At the r2SCAN+rVV10 level, the reaction Ru(dmbd)(CO)3 → Ru(dmbd)(CO)2* + CO (Ru(dmbd)(CO)3 = tricarbonyl(2,3-dimethylbutadiene)ruthenium) at a full inhibitor layer of bis(dimethylamino)dimethylsilane (bound by SiMe2(NMe2)2 + H* → SiC4H12N* + C2H7N; 2.1 per nm²) on a-SiO2 with a surface OH coverage of 4.1 per nm² (1.45 nm² periodic slab model) (remark: one patch of a glass that a learned potential made; the slab has a lower form) shows a dTS(Ru–O), reacting atoms of 2.69 Å and a dTS(Ru–C), reacting atoms of 3.08 Å.
At the r2SCAN+rVV10 level, the reaction [C2H5O]* + Ru(tmm)(CO)3 → [C2H5O]Ru(tmm)(CO)2* + CO (Ru(tmm)(CO)3 = tricarbonyl(trimethylenemethane)ruthenium) at a full inhibitor layer of ethanol (bound by EtOH + OH* → C2H5O* + H2O; 4.7 per nm²), less one molecule per cell, on a-Ta2O5 with a surface OH coverage of 4.7 per nm² (1.27 nm² periodic slab model) (remark: an unconfirmed saddle; one patch of a glass that a learned potential made; the slab has a lower form) shows a dTS(Ru–O), reacting atoms of 2.89 Å and a dTS(Ru–C), reacting atoms of 2.87 Å.
According to r2SCAN+rVV10, the reaction RuO4 → RuO3* + O* at a full inhibitor layer of iodoethane (bound by EtI → C2H5* + I*; 2.7 per nm²), less one molecule per cell, on bare Cu(111) (1.48 nm² cell) has a dTS(Ru–O), reacting atoms of 2.67 Å, a dTS(Ru–Cu), reacting atoms of 2.58 Å and a dTS(O–Cu), reacting atoms of 1.87 Å.
According to r2SCAN+rVV10, the reaction [C5H9O2]* + Ru(tmm)(CO)3 → [C5H9O2]Ru(tmm)(CO)2* + CO (Ru(tmm)(CO)3 = tricarbonyl(trimethylenemethane)ruthenium) at a full inhibitor layer of pivalic acid (bound by tBuCOOH + NH2* → C5H9O2* + NH3; 3.4 per nm²), less one molecule per cell, on amorphous Si3N4 with 4.3 NH2 and 4.3 NH per nm² (1.16 nm² cell) (remark: one patch of a glass that a learned potential made; the slab has a lower form) has a dTS(Ru–O), reacting atoms of 2.70 Å and a dTS(Ru–C), reacting atoms of 2.90 Å.